DFT results

crystal; space group; method; electron DOS mass m_de [m0]; conduction-band effective DOS at 300 K [cm^-3]; energy of the next same-spin conduction band above the lowest conduction band [eV]; energy distance to the bottom of the conduction band of opposite spin [eV]; hole density-of-states effective mass [m0]; VB effective density of states at 300 K [cm^-3]
Ac3K4PuS8; R-3m, rhombohedral; r²SCAN+rVV10; 8.8; 6.6e+20; 0.00; 0.71; 13; 1.1e+21